Crystal  Symmetry  System  Functional  Computed smallest direct gap [eV]
Sn2ZrS4Se2  P3m1  -  HSE12  2.295
MgSe2  Pnnm  at the lattice parameters of MgTe2  PBEsol  0.787
InBr2I  C2/m  -  r2SCAN  1.617
MgHgSe2  C2/m  -  HSE06@PBE  2.060